Calculated properties

## the reaction CHNC* → CH* + CN* on Co/Si-terminated CoSi2(110)
rev-vdW-DF2 results
remark: not checked against measurements
reaction energy (each species adsorbed separately): -0.11 eV

## a-InGaZnO (In:Ga:Zn = 1:3:6), O atom (of a hydroxyl; neighbours Zn at 2.05 Å (which has 4 O), Zn at 2.06 Å (4 O), Zn at 2.09 Å (4 O); H at 1.005 Å; 1.0 Å from the defect) at interstitial H (charge +1; as a hydroxyl; nearest metals Zn at 2.3 Å, Zn at 2.4 Å, Zn at 2.8 Å, Zn at 2.9 Å and In at 2.9 Å)
r²SCAN with half a core hole results
remark: such values missed their lab check; a learned potential made the glass
shift of the onset of the O K-edge absorption (relative to the same atom without the defect): 1.78 eV
shift of the centroid of the O K-edge absorption (relative to the same atom without the defect): 1.38 eV

## polar orthorhombic (Pca21) HfO2 with Sc on 6.25% of the cation sites and compensating vacancies on 1.56% of the O sites, (111) film at +3% biaxial strain, one quasi-random Hf30Sc2O63 cell, uniform polarization reversal through the tetragonal structure
LDA results
remark: the same calculation in r2SCAN+rVV10 missed its lab check; the tetragonal structure is distorted; real films switch at far lower fields
intrinsic coercive field from the path's steepest slope (forward): 16.4 MV/cm
intrinsic coercive field from the path's steepest slope (backward): 18.0 MV/cm

## Si on Hf's site near the interface of Hf0.5Zr0.5O2/SiO2 on Si(001), 0.8 Å into the amorphous SiO2 from interface 2, the first interface of SiO2 with Hf0.5Zr0.5O2, at a site bonded to 5 O, Fermi level at the VBM of Si, against Si and hcp Hf
HSE06 results
remark: one site in one model; includes a wider rearrangement of the stack; not converged with the cell's size; a hybrid's energy for a metal is a doubtful reference; not checked against measurements
formation energy (charge 0): 2.38 eV

## amorphous Ga-Zn oxide (Ga:Zn = 1:2), Zn atom (bonded to 3 O at 1.87 to 1.92 Å), defect-free, quenched sample 7
r²SCAN with semicore states results
remark: such values missed their lab check; a learned potential made the glass
quadrupole coupling C_Q of ⁶⁷Zn: 52.2 MHz

## InAlP₂(P-4m2):C_P 3.12%, 6.8×10²⁰ cm⁻³, ordered alloy, periodic array of neutral dopants, at the undoped r2SCAN lattice, no spin-orbit coupling
TASK on r²SCAN geometries results
remark: not checked against measurements
shift of the valence band edge on doping (aligned at the host's cores): 0.064 eV
spectral weight kept by the valence band edge: 99 %
share of the valence band edge on C: 2.8 %
shift of the conduction band edge on doping (aligned at the host's cores): 0.051 eV
spectral weight kept by the conduction band edge: 99 %
share of the conduction band edge on C: 1.1 %

## bond-breaking step N₂H₄* → NH₂NH* + hydrogen adatom on molybdenum (110) with a preadsorbed C₆H₆ density of 1.7 nm⁻², 1.75 nm² cell
harmonic transition-state theory on RPBE//rev-vdW-DF2 results
remark: any barrier to entering the layer is left out
log10 of the reaction probability per collision from the gas (300 °C, if the layer doesn't block it): -5.1

## hydroxylated monoclinic HfO₂ (1̄11) facet with 2.3 terminal OH and 2.3 μ-OH groups per nm², Si atom (in I3Si; bonded to 3 I, and to O of the surface) of reacted SiI4 (split into I3Si (on Hf and O) and I (on Hf)), coverage 0.76 per nm²
r²SCAN ΔSCF on r²SCAN+rVV10 geometries results
remark: not checked against measurements; other products may be lower
core-level Si 2p3/2 binding-energy shift (relative to Si bonded to 4 I in gaseous SiI4): -0.99 eV
initial-state part of the Si 2p3/2 shift (relative to Si bonded to 4 I in gaseous SiI4): -0.27 eV
final-state (screening) part of the Si 2p3/2 shift (relative to Si bonded to 4 I in gaseous SiI4): -0.72 eV

## cubic TaC, vacancy-mediated Ni diffusion on the Ta sublattice, path: the lowest for long-range travel
PBEsol results
remark: a rival form or path lies close; not checked against measurements
migration barrier at a hydrostatic volume change of -1.5%: 4.169 eV
migration barrier at a hydrostatic volume change of +1.5%: 3.729 eV

## the reaction CH3CH* → CH2CH* + H* on Al-terminated NiAl(100)
harmonic transition-state theory on r²SCAN+rVV10//rev-vdW-DF2 results
remark: the same calculation in rev-vdW-DF2 missed its lab check on barriers
log10 of the forward rate constant in s⁻¹ (200 °C): 3.9
log10 of the forward rate constant in s⁻¹ (300 °C): 5.5
log10 of the forward rate constant in s⁻¹ (400 °C): 6.6
log10 of the backward rate constant in s⁻¹ (300 °C, per site at unit coverages): 2.3

## AlN, Ti incorporated on the Al sublattice complexed with Y incorporated on the Al sublattice, charge 0, spin 1/2, about Cs symmetry, nucleus: N with 2 Al at 1.84 Å, 1 Ti at 2.01 Å and 1 Y at 2.16 Å, 2.01 Å from the atom with the most spin
r²SCAN on HSE06 geometries results
quadrupole coupling eQVzz/h of ¹⁴N: -1.33 MHz
net spin on the atom (in its Voronoi cell): 0.043 electrons

## NbAl3 [I4/mmm], D022 structure, in hydrostatic tension
RPBE results
remark: not checked against measurements
ideal hydrostatic tensile strength (first peak of the true stress): 20.5 GPa
engineering mean linear strain at the peak stress: 16 %

## Al(CH₃)₂ adsorbed at 7.3 I nm⁻² precoverage on the Al-terminated γ-TiAl(110) surface, 1.37 nm² cell
optB88-vdW//rev-vdW-DF2 results
remark: the same calculation in rev-vdW-DF2 missed its lab check on clean surfaces; the surface itself rearranges; the layer rearranges into a lower form than its reference; an adsorbed state may be short-lived; the layer has a lower arrangement that the search missed; the search may have missed a lower arrangement of the layer; may include a further rebuilding of the surface; it binds differently on the clean surface
change in adsorption energy from the clean surface (positive if weaker): 0.23 eV

## threefold-coordinated Si atom (two Si neighbors, one O neighbor, one dangling bond) near the substrate interface in Si(001)/SiO₂/HfO₂ model 2, 0.5 Å into the Si from interface 4, the lower (001) face of Si against SiO2, total charge 0, reaction: Si• + H2 → Si-H + H
r2SCAN results
remark: one path at one site in one model; the same calculation in HSE06 missed its lab check
reaction energy from separated reactants to separated products: 1.01 eV

## self-trapped holes (a peroxide at charge +2) in amorphous In-Ga-Zn oxide (In:Ga:Zn = 2:3:1), on atoms within a few Å of an O site at the top of the valence band, originally bonded to Ga at 1.90 Å, Zn at 1.96 Å, In at 2.09 Å
HISS results
remark: a learned potential made the glass; not checked against measurements, and a related check on crystals missed; one site in one model
transition level below conduction band (+2/0): 2.07 eV
transition level above valence band (+2/0): 1.68 eV

## tetragonal (P42/nmc) HfO2 with Sc on 3.12% of the cation sites and V on 3.12% of the cation sites, stress-free, one quasi-random Hf30ScVO64 cell
PBEsol results
remark: not checked against measurements; the cell is held, and may deform if free
mean optical permittivity: 5.24